| Formula | Space group | Case | Method | Lattice strain Δd/d_0 of the (0001) planes [%] |
|---|---|---|---|---|
| Cd₂CaAs₂ | P-3m1, #164 | -1% biaxial strain parallel to (0001) | PBE | 0.691 |